DFT results

Compound & Symmetry & System & Theory & Distance between the Ga-As neighbours that the load stretches most (at 17.5% shear strain) [Å] & Distance between the Ga-As neighbours that the load stretches most (at 21% shear strain) [Å] & Distance between the Ga-As neighbours that the load stretches most (at 24.5% shear strain) [Å] & Distance between the Ga-As neighbours that the load stretches most (at 28% shear strain) [Å] & Distance between the Ga-As neighbours that the load stretches most (at 31.5% shear strain) [Å] & Distance between the Ga-As neighbours that the load stretches most (at 33.2% shear strain) [Å] \\
\hline
gallium(III) arsenide & F-43m & ordered alloy formed by replacing 1 out of every 8 Ga atoms with Mg, cell formula Ga7MgAs8, SG F-43m, charge 0, shear plane (111), shear direction [11-2], other σij = 0 & r²SCAN & 2.536 & 2.548 & 2.560 & 2.576 & 2.598 & 2.613 \\